{"formula": "villiaumite (sodium fluoride)", "experiment": "formation enthalpy -576.6 kJ/mol (villiaumite)", "xc": "LAK", "E_form [eV atom⁻¹]": -3.1}
{"formula": "copper zinc tin selenide", "sg": "I-42m", "experiment": "Cu2ZnSnSe4 (I-4): formation enthalpy -391.91 kJ/mol (298 K, calorimetry from elements)", "xc": "HSE06", "E_form [eV atom⁻¹]": -0.5}
{"formula": "L21 Ni2VSn", "xc": "PBEsol", "E_form [eV atom⁻¹]": -0.1}
{"formula": "CaAl4O7", "sg": "C2/c", "experiment": "formation enthalpy -3994 kJ/mol (298 K)", "xc": "PET-OMATPES (a learned potential that was trained on r2SCAN), at its own relaxed structure and not DFT's", "E_form [eV atom⁻¹]": -3.3}
{"formula": "orthorhombic disilver chromate", "experiment": "formation enthalpy -176.2 kcal/mol (298 K)", "xc": "revPBE+D3", "remark": "D3 may have made this false", "E_form [eV atom⁻¹]": -1.0}
{"formula": "type-I clathrate K4Si23", "xc": "revTPSS", "E_form [eV atom⁻¹]": 0.0}
{"formula": "CsCdInTe3", "sg": "C2/c", "xc": "r2SCAN", "E_form [eV atom⁻¹]": -0.8}
{"formula": "Bi3O4Cl", "sg": "C2/c", "xc": "vdW-DF2", "E_form [eV atom⁻¹]": -1.4}
{"formula": "fluorite-type strontium dichloride", "experiment": "formation enthalpy -829 kJ/mol (298 K)", "xc": "vdW-DF2", "E_form [eV atom⁻¹]": -2.9}
{"formula": "Rb2Zn3(SeO3)4", "sg": "P21/c", "xc": "PBE0", "E_form [eV atom⁻¹]": -1.3}
{"formula": "Cs2MgGe3Se8", "sg": "P2_12_12_1", "xc": "MS2", "E_form [eV atom⁻¹]": -0.8}
{"formula": "Ag6Mo10O33", "sg": "P-1", "xc": "r2SCANh", "E_form [eV atom⁻¹]": -1.7}
{"formula": "La10OSe14", "sg": "I4_1/acd", "xc": "PBE+D3", "E_form [eV atom⁻¹]": -2.2}
{"formula": "MgCu2-type lanthanum dialuminide", "experiment": "formation enthalpy -36 kcal/mol (298 K)", "xc": "optB86b-vdW", "E_form [eV atom⁻¹]": -0.5}
{"formula": "rhombohedral perovskite caesium germanium iodide", "xc": "revPBE+D3", "E_form [eV atom⁻¹]": -0.9}
{"formula": "zircon erbium vanadate", "xc": "revTPSS", "E_form [eV atom⁻¹]": -3.0}